Computed values

Within r²SCAN+rVV10, Y4Sb2PSe (P2/m) is found to have an avg. Bader charge (Y) of 1.76 e, an avg. Bader charge (Sb) of -1.76 e, an avg. Bader charge (P) of -1.99 e and an avg. Bader charge (Se) of -1.53 e. Within r²SCAN, Na2BaOsO5 (Immm) is found to have an avg. Bader charge (Na) of 0.89 e, an avg. Bader charge (Ba) of 1.60 e, an avg. Bader charge (Os) of 2.53 e and an avg. Bader charge (O) of -1.18 e.